DFT results

| crystal | space group | method | hole effective mass m_h* harmonically averaged over directions [m_0] |
|---|---|---|---|
| orthorhombic MgCdHgTe₃ | No. 44 | DFT (r2SCAN) | 0.228 |